| compound | case | method | result |
|---|---|---|---|
| the reaction Al(iPr-amd)I2* → AlI2* + iPr-amd* on Al/Cu-terminated θ-CuAl2(101) | iPr-amd: N,N'-diisopropylacetamidinate | rev-vdW-DF2 | Al-N distance in the transition state (breaking bond) 3.04 Å; magnitude of the transition state's imaginary frequency (rigid slab) 54 cm-1; net Bader charge on the adsorbate in the transition state -0.87 e; zero-point correction to the forward barrier -0.04 eV |
| the reaction AlH(N(CH3)2)* → AlH* + N(CH3)2* on Al-terminated Ni2Al3(10-11) | - | rev-vdW-DF2 | Al-N distance in the transition state (breaking bond) 2.92 Å; magnitude of the transition state's imaginary frequency (rigid slab) 146 cm-1; zero-point correction to the forward barrier -0.05 eV |